Calculated properties

Q: What does HSEsol give for Ba2AuCu (R3m) (-1.2% uniaxial strain along [1-100])?
A: The computed band gap Eg is 0.00 eV.

Task: estimate the DD-r2SCANH result for In3Na3SeS5 (#157) (at 0.5 GPa).
Answer: computed band gap Eg 3.44 eV